Crystal; Symmetry; Case; Theory; Remark; Result; expt.
Ba4SeTe3; Pmmm; -; PET-MAD-S 1.6 (machine-learned potential); without LO-TO splitting; highest Γ-point phonon frequency 119 cm-1; -
CaInFeF6; P3m1; -; PBEsol; -; cell volume per atom 13.9 Å3/atom; -
MgGa2SnN4; I-42m; -; r2SCAN; -; hole effective mass (harmonic mean over directions) 0.420 m0; -
Ni4SiAs3; P-6m2; -; r2SCAN; -; density of states within about 0.2 eV of the Fermi energy 0.413 states/eV per atom; -
CsICl2; P6_3/mmc; -; PBEsol; -; "relative permittivity εr (electronic contribution, averaged over directions) 2.491; orientationally averaged refractive index in the long-wavelength limit 1.578; refractive index difference ne − no 0.386"; CsICl2 (R-3m): refractive index 1.637 (at 589 nm, in the basal plane)
LuRhPtAu; Pmmm; -; SCAN+rVV10; -; cell volume per atom 16.3 Å3/atom; -
Ba2SrH3O3Br3; R3; -; r2SCAN; -; ΔEf -2.24 eV/atom; -
MgTiPtZn; F-43m; -; WC; -; "density of states within about 0.2 eV of the Fermi energy 0.494 states/eV per atom; average electron speed at the Fermi level 2.924 10⁵ m/s"; -
KAg2AsCl6; R-3; -; r2SCAN; -; electron effective mass 1.17 m0; -
Tl2MnSnS4; I-42m; -; PBEsol; -; "Voigt–Reuss–Hill shear modulus 14.09 GPa; isotropic Young's modulus in the Voigt–Reuss–Hill (VRH) scheme 36.99 GPa; largest normal-mode wavenumber at the simulation cell's Brillouin-zone center 347.1 cm-1; Hill-averaged Poisson ratio 0.312; longitudinal wave velocity of the polycrystalline aggregate 2.891 km s⁻¹; aggregate shear-wave velocity VS 1.511 km s⁻¹"; -
Ag4SrPbO4; C2; -; RS-DDH+SOC; -; calculated band-gap energy 2.65 eV; -
CdZnTe2; Pmc2_1; -; r2SCAN; -; static k value 10.4; -
tetragonal SrC2; I4/mmm; -3% biaxial strain in the (001) plane; HSE06+BSE; -; "binding energy of the lowest Q = 0 exciton 0.698 eV; refractive index at 589 nm including excitonic effects 2.051"; -
Al3NPAs; P3m1; -0.5% biaxial strain in the (11-20) plane; HSE12; -; cell volume per atom 17.3 Å3/atom; -
AgAs2F12; P-1; -; HSE06+D3(BJ); -; ΔEf -1.92 eV/atom; -
ScTiRh4Ge4; Cmmm; -; HSE06; -; density of states within about 0.4 eV of the Fermi energy 0.388 states/eV per atom; -
SrHfP2O8; C2/m; -; r2SCAN; -; "frequency of the lowest Γ-point optical mode (negative values denote imaginary frequencies) -32.15 cm-1; relative permittivity εr (electronic contribution, averaged over directions) 2.833; orientationally averaged refractive index in the long-wavelength limit 1.683"; -
Cs2PdF3Cl; Amm2; -; PBEsol; -; ΔEf -2.00 eV/atom; -
K3ZnF6; P-1; -; r2SCAN; -; maximum distance from F to its first-shell neighbors 1.955 angstrom; -
Y4Ir3Pd; P4/mmm; -; HSE06; -; bulk elastic modulus 128 GPa; -
AgIn4Sb; C2/m; -; optB86b-vdW; doubtful: it includes the strain energy of another functional's geometry; ΔEf 0.08 eV/atom; -
CaMg3AsSe2Cl; Immm; -; PBE0; -; "Voigt–Reuss–Hill shear modulus 32.30 GPa; isotropic Young's modulus in the Voigt–Reuss–Hill (VRH) scheme 79.77 GPa; largest normal-mode wavenumber at the simulation cell's Brillouin-zone center 287.2 cm-1; excess enthalpy over a mechanical mixture of I4/mmm Ca4AsSe2Cl and I4/mmm Mg4AsSe2Cl 24.16 meV atom⁻¹; Hill-averaged Poisson ratio 0.235; longitudinal wave velocity of the polycrystalline aggregate 5.127 km s⁻¹"; -
Mg5Y3; I4/mmm; -; r2SCAN; -; cell volume per atom 26.2 Å3/atom; -
ZrMo3CN; Imm2; -; SevenNet-0 (machine-learned potential); -; bulk elastic modulus 253 GPa; -
CdSbP; C2; -; B3LYP; -; cell volume per atom 28.9 Å3/atom; -
Ca2HfVN4; P2/m; -; WC; -; density of states within about 0.2 eV of the Fermi energy 0.387 states/eV per atom; -
Pt2CdZn; Pmmm; -; PBEsol; -; bulk elastic modulus 181 GPa; -
In5SnBiSb2Te; P1; -; r2SCAN; -; average distance from Bi to its 4 nearest neighbors 2.915 angstrom; -
Ba5Te3SSe; Cm; -; PBEsol; -; bulk elastic modulus 35 GPa; -
RuAl2; I4/mmm; -; r2SCAN; -; "lattice constant a 3.122 angstrom; c lattice constant 8.437 angstrom; volumetric mass density 6.262 g cm⁻³; mean nearest-neighbour distance 2.584 angstrom"; RuAl2 (Fddd): density 6.206 g/cm³ (X-ray)
SnB2TiS6; R-3; -; HSE06; -; "lattice constant a 5.980 angstrom; c lattice constant 19.62 angstrom; volumetric mass density 3.121 g cm⁻³; mean nearest-neighbour distance 1.982 angstrom; shortest S nearest-neighbour distance 1.812 angstrom; maximum distance from S to its first-shell neighbors 1.812 angstrom"; -
V2S3; R-3c; at 6 GPa; PET-MAD-S 1.6 (machine-learned potential); -; cell volume per atom 14.9 Å3/atom; -